DFT results

amorphous InGaZnO4, O atom (bonded to 1 In, 2 Ga and 1 Zn; 3.14 Å from the defect) at an O vacancy holding one H (charge +1; as H on metal; the missing O was bonded to 1 In, 1 Ga and 2 Zn; nearest metals Ga at 2.0 Å, Zn at 2.2 Å, Zn at 2.4 Å, In at 3.0 Å and Ga at 3.1 Å) / r2SCAN (remark: such values missed their lab check; a learned potential made the glass; the sign means little, as η is near 1) / ¹⁷O quadrupole coupling C_Q (eQV_zz/h) -2.00 MHz / η_Q 0.97